{"compound": "MgBi2O6", "space_group": "P42/mnm", "system": "In substituting for Mg, 25% In", "method": "r²SCAN", "lattice constant a [Å]": 4.875, "lattice constant c [Å]": 9.890, "mean distance from the doped site to its 6 nearest neighbours [Å]": 2.147, "change in volume per atom [%]": 2.694}
{"compound": "Sn2VBaF8", "space_group": "P-1, #2", "method": "r²SCAN", "lattice constant a [Å]": 4.908, "lattice constant b [Å]": 5.522, "lattice constant c [Å]": 7.268, "density [g/cm³]": 4.907, "mean distance to the nearest neighbour [Å]": 2.143, "shortest distance between two atoms [Å]": 2.071}
{"compound": "Sb6Se2Te7", "space_group": "Cm, #8", "method": "r2SCAN+D3(BJ)", "lattice constant a [Å]": 20.54, "lattice constant b [Å]": 4.223, "lattice constant c [Å]": 14.10}
{"compound": "InPdBa", "space_group": "C2/m, #12", "method": "r²SCAN", "lattice constant a [Å]": 12.63, "lattice constant b [Å]": 4.738, "lattice constant c [Å]": 5.976, "density [g/cm³]": 6.761, "mean distance to the nearest neighbour [Å]": 2.825, "β of the conventional cell [°]": 100.1}
{"compound": "Al5Ba5P", "space_group": "P-6m2, #187", "system": "yttrium atom occupying a barium lattice site (YBa) (9-fold site), substitution level 1/15", "method": "r²SCAN", "lattice constant a [Å]": 5.899, "lattice constant c [Å]": 11.07, "mean distance from the doped site to its 9 nearest neighbours [Å]": 3.259, "change in volume per atom [%]": -1.021}
{"compound": "AlTi4N3 MAX phase", "system": "tungsten atom occupying an aluminum lattice site (WAl), with 25% tungsten", "method": "r²SCAN", "lattice constant a [Å]": 2.975, "lattice constant c [Å]": 23.53, "mean distance from the doped site to its 12 nearest neighbours [Å]": 2.966, "change in volume per atom [%]": 0.036}
{"compound": "Ga2InRhSc4", "space_group": "R-3m, #166", "method": "r²SCAN", "lattice constant a [Å]": 4.773, "lattice constant c [Å]": 23.23, "density [g/cm³]": 5.837, "mean distance to the nearest neighbour [Å]": 2.800, "shortest distance between two atoms [Å]": 2.718}
{"compound": "SnCu2SrSb2", "space_group": "P-3m1, #164", "system": "phosphorus atom occupying an antimony lattice site (PSb), substitution level 1/8", "method": "r²SCAN", "lattice constant a [Å]": 4.415, "lattice constant c [Å]": 8.619, "mean distance from the doped site to its 3 nearest neighbours [Å]": 2.305, "change in volume per atom [%]": -2.306}